According to DFT-r2SCAN, Zr4CoIrPt2Cu4Al4 (I-42m) has a density of 9.230 g/cm³, a mean distance to the nearest neighbour of 2.648 Å, a lattice constant a of 6.249 Å, a lattice constant c of 12.61 Å, a mean distance from Ir to its 8 nearest neighbours of 2.732 Å and a mean distance from Co to its 8 nearest neighbours of 2.643 Å.

According to DFT-r2SCAN, the palladium indium antimonide Pd₆InSb (#139) has a density of 11.13 g/cm³, a mean distance to the nearest neighbour of 2.782 Å, a lattice constant a of 4.795 Å, a lattice constant c of 11.35 Å and a mean distance from Pd to its 10 nearest neighbours of 2.798 Å.

At the DFT-r2SCAN level, AlIn₄NAs₃Sb (#8) shows a density of 5.616 g/cm³, a mean distance to the nearest neighbour of 2.438 Å, a lattice constant a of 22.03 Å, a lattice constant b of 4.051 Å, a lattice constant c of 5.812 Å and a β of the conventional cell of 105.1 °.

According to DFT-r2SCAN, Ta₄Pt₄Si₃Ge (#6) has a density of 15.01 g/cm³, a mean distance to the nearest neighbour of 2.476 Å, a lattice constant a of 6.462 Å, a lattice constant b of 3.814 Å, a lattice constant c of 7.456 Å and a β of the conventional cell of 90.15 °.

At the DFT-r2SCAN level, the Cr-Pd-Pt compound CrPdPt₃ (#8) shows a density of 16.52 g/cm³, a mean distance to the nearest neighbour of 2.749 Å, a mean distance from Pd to its 12 nearest neighbours of 2.767 Å and a mean distance from Pt to its 12 nearest neighbours of 2.766 Å.

According to DFT-PBEsol, Ba₂SiSeS₄ (#8) has a density of 3.950 g/cm³, a mean distance to the nearest neighbour of 2.404 Å, a lattice constant a of 8.305 Å, a lattice constant b of 10.03 Å, a lattice constant c of 6.493 Å and a β of the conventional cell of 127.5 °.

According to DFT-r2SCAN, InGa2Y2ScN6 (Amm2) has a density of 5.465 g/cm³, a mean distance to the nearest neighbour of 2.106 Å, a lattice constant a of 4.703 Å, a lattice constant b of 3.711 Å, a lattice constant c of 19.54 Å and a mean distance from Sc to its 5 nearest neighbours of 2.172 Å.

At the DFT-PBEsol level, the Pd-Pt-Al compound Pd₁₁PtAl₄ (#38) shows a density of 10.69 g/cm³, a mean distance to the nearest neighbour of 2.595 Å, a lattice constant a of 7.852 Å, a lattice constant b of 7.646 Å, a lattice constant c of 7.623 Å and a mean distance from Pt to its 12 nearest neighbours of 2.706 Å.

According to DFT-r2SCAN, the Ta-W compound Ta₅W₃ (#155) has a density of 17.19 g/cm³, a mean distance to the nearest neighbour of 2.669 Å, a lattice constant a of 7.371 Å, a lattice constant c of 8.973 Å, a mean distance from Ta to its 12 nearest neighbours of 2.956 Å and a mean distance from W to its 12 nearest neighbours of 2.982 Å.

At the DFT-r2SCAN level, the iron copper titanium silicide FeCuTi₄Si₄ (#8) shows a density of 5.006 g/cm³, a mean distance to the nearest neighbour of 2.383 Å, a lattice constant a of 9.487 Å, a lattice constant b of 3.739 Å, a lattice constant c of 8.961 Å and a β of the conventional cell of 118.0 °.

According to DFT-PBEsol, the uranium tungsten boride UWB₄ (#65) has a density of 12.56 g/cm³, a mean distance to the nearest neighbour of 1.983 Å, a lattice constant a of 7.313 Å, a lattice constant b of 9.326 Å, a lattice constant c of 3.605 Å and a mean distance from W to its 11 nearest neighbours of 2.395 Å.

According to DFT-PBEsol, Zn4SeTeS2 (Cm) has a density of 5.003 g/cm³, a mean distance to the nearest neighbour of 2.381 Å, a lattice constant a of 14.69 Å, a lattice constant b of 3.968 Å, a lattice constant c of 6.847 Å and a β of the conventional cell of 117.7 °.

At the rVV10 level, As₃SeS₂Cl₃ (#146) shows a density of 3.704 g/cm³, a mean distance to the nearest neighbour of 2.603 Å, a lattice constant a of 6.425 Å, a lattice constant c of 17.84 Å, a mean distance from Se to its 3 nearest neighbours of 2.637 Å and a mean distance from S to its 3 nearest neighbours of 2.511 Å.

At the DFT-HSE06 level, Ag₂In₂Se₃S (#7) shows a density of 5.414 g/cm³, a mean distance to the nearest neighbour of 2.545 Å, a lattice constant a of 6.957 Å, a lattice constant b of 7.336 Å, a lattice constant c of 11.02 Å and a β of the conventional cell of 128.8 °.

According to DFT-r2SCAN, SrSiSO₂ (#123) has a density of 4.529 g/cm³, a mean distance to the nearest neighbour of 2.134 Å, a mean distance from O to its 2 nearest neighbours of 1.900 Å and a mean distance from S to its 2 nearest neighbours of 2.283 Å.

At the DFT-HSE06 level, Ca₃Y₃P₃TeS₂ (#8) shows a density of 3.772 g/cm³, a mean distance to the nearest neighbour of 2.806 Å, a lattice constant a of 7.102 Å, a lattice constant b of 12.29 Å, a lattice constant c of 7.177 Å and a β of the conventional cell of 109.3 °.

According to DFT-PBEsol, the Ru-Co-Ni-Ag compound Ru₂Co₃Ni₅Ag₆ (#1) has a density of 10.40 g/cm³, a mean distance to the nearest neighbour of 2.483 Å, a lattice constant a of 4.839 Å, a lattice constant b of 5.244 Å, a lattice constant c of 8.933 Å and a mean distance from Co to its 12 nearest neighbours of 2.550 Å.

According to DFT-r2SCAN, the V-Co-Pd compound V₆CoPd (#200) has a density of 7.502 g/cm³, a mean distance to the nearest neighbour of 2.379 Å, a mean distance from Co to its 12 nearest neighbours of 2.618 Å and a mean distance from Pd to its 12 nearest neighbours of 2.644 Å.

At the DFT-r2SCAN level, the Ta-Nb-Ir-Al compound TaNb₃Ir₂Al₆ (#156) shows a density of 9.048 g/cm³, a mean distance to the nearest neighbour of 2.618 Å, a lattice constant a of 5.162 Å, a lattice constant c of 8.000 Å, a mean distance from Ta to its 16 nearest neighbours of 3.008 Å and a mean distance from Nb to its 16 nearest neighbours of 3.008 Å.

At the DFT-PBEsol level, BaSr₃Ca₂Tc₂O₁₂ (#81) shows a density of 5.299 g/cm³, a mean distance to the nearest neighbour of 2.077 Å, a lattice constant a of 5.722 Å, a lattice constant c of 8.308 Å, a mean distance from Ba to its 12 nearest neighbours of 2.928 Å and a mean distance from Sr to its 12 nearest neighbours of 2.897 Å.

According to DFT-r2SCAN, the Ta-Nb-Zn compound Ta₃NbZn₁₂ (#187) has a density of 9.519 g/cm³, a mean distance to the nearest neighbour of 2.712 Å, a lattice constant a of 5.683 Å, a lattice constant c of 8.859 Å, a mean distance from Ta to its 12 nearest neighbours of 2.843 Å and a mean distance from Nb to its 12 nearest neighbours of 2.844 Å.

According to DFT-r2SCAN, IrRuO4 (P21/c) has a density of 10.26 g/cm³, a mean distance to the nearest neighbour of 1.984 Å, a lattice constant a of 4.874 Å, a lattice constant b of 4.873 Å, a lattice constant c of 4.870 Å and a β of the conventional cell of 90.02 °.

According to DFT-r2SCAN, the Ta-Nb-Ga compound TaNb₃Ga₂ (#38) has a density of 9.708 g/cm³, a mean distance to the nearest neighbour of 2.818 Å, a lattice constant a of 4.848 Å, a lattice constant b of 4.846 Å, a lattice constant c of 8.724 Å and a mean distance from Nb to its 10 nearest neighbours of 2.844 Å.

At the DFT-PBEsol level, the Mn-Pd-Ag-Au compound Mn₂Pd₃Ag₄Au₂ (#12) shows a density of 12.14 g/cm³, a mean distance to the nearest neighbour of 2.764 Å, a lattice constant a of 8.807 Å, a lattice constant b of 3.957 Å, a lattice constant c of 10.26 Å and a β of the conventional cell of 106.3 °.

At the DFT-r2SCAN level, the gold indium antimonide Au₄In₃Sb (#25) shows a density of 12.09 g/cm³, a mean distance to the nearest neighbour of 2.793 Å and a mean distance from In to its 7 nearest neighbours of 2.965 Å.

According to DFT-r2SCAN, the vanadium iridium selenide VIr₂Se₆ (#12) has a density of 8.524 g/cm³, a mean distance to the nearest neighbour of 2.458 Å, a lattice constant a of 18.55 Å, a lattice constant b of 3.664 Å, a lattice constant c of 5.211 Å and a β of the conventional cell of 90.75 °.

At the DFT-HSE06 level, barium hexafluorohafnate (#67) shows a density of 5.994 g/cm³, a lattice constant c of 5.526 Å and a mean distance from Hf to its 8 nearest neighbours of 2.113 Å.

According to DFT-r2SCAN, Si₃GeC₆ (#8) has a density of 3.849 g/cm³, a mean distance to the nearest neighbour of 1.723 Å, a lattice constant a of 10.15 Å, a lattice constant b of 3.014 Å, a lattice constant c of 7.407 Å and a β of the conventional cell of 119.3 °.

At the DFT-PBEsol level, Ce₂Cu₂O₂TeS (#74) shows a density of 7.268 g/cm³, a mean distance to the nearest neighbour of 2.387 Å, a lattice constant a of 5.564 Å, a lattice constant b of 5.680 Å, a lattice constant c of 17.32 Å and a mean distance from Te to its 4 nearest neighbours of 2.598 Å.

According to DFT-HSE06, Be₂SiCN₄ (#82) has a density of 3.311 g/cm³, a mean distance to the nearest neighbour of 1.584 Å, a mean distance from C to its 4 nearest neighbours of 1.493 Å and a mean distance from Si to its 4 nearest neighbours of 1.723 Å.

According to DFT-r2SCAN, the tantalum tungsten gallium boride Ta₂W₄GaB₇ (#5) has a density of 13.92 g/cm³, a mean distance to the nearest neighbour of 2.053 Å, a lattice constant a of 4.550 Å, a lattice constant b of 14.34 Å, a lattice constant c of 4.546 Å and a β of the conventional cell of 91.73 °.

At the DFT-r2SCAN level, the Mn-Al-Cd compound Mn₂Al₅Cd₇ (#5) shows a density of 6.391 g/cm³, a mean distance to the nearest neighbour of 2.737 Å, a lattice constant a of 7.309 Å, a lattice constant b of 8.526 Å, a lattice constant c of 8.607 Å and a β of the conventional cell of 91.58 °.